Computed values

| Compound | Space group | Functional | ΔH_f [eV atom⁻¹] |
|---|---|---|---|
| YSc₄AlN₆ | Cm | GGA-PBE | -1.64 |